Calculated properties

reactant complex of the gas-phase abstraction Ti(CH3)2Cp2 + Cl → Ti(CH2)(CH3)Cp2 + HCl, in the doublet electronic state / ωB97X-D3(BJ) / interatomic distance R(C-H) for the bond cleaved during the reaction: 1.20 angstrom / Mayer bond order of the C–H bond broken in the reaction: 0.60 / distance between the Cl and H atoms that become bonded in the reaction: 1.72 angstrom / Cl–H Mayer BO (bond made in the reaction): 0.36